Calculated properties

DFT (LDA) gives ScB3As4 [P-4m2] a density of states within about 0.2 eV of the Fermi level of 0.482 states/eV per atom.

BEEF-vdW gives IrAl7 [Cmmm] a density of states within about 0.2 eV of the Fermi level of 0.324 states/eV per atom.

hybrid DFT (HSE06) predicts that W7Ge [Pm-3] has a density of states within about 0.2 eV of the Fermi level of 0.385 states/eV per atom.

optB88-vdW gives AlLa3C [Pm-3m] a density of states within about 0.2 eV of the Fermi level of 0.773 states/eV per atom.